a free-standing (100) film of 6 cation layers cut from polar orthorhombic (Pca21) HfO2, polar axis c, 1×2 cell, bare, doped with 1 Si for Hf per 51 Å² cell, dopants in the outermost cation layer by r2SCAN on r2SCAN+rVV10 geometries (remark: the same calculation in r2SCAN+rVV10 missed its lab check; the doped film is only metastable; includes the doped film's leaving its phase with the dopants in the middle) → segregation energy, E(Si at this site) − E(Si at slab center) -0.423 eV per Si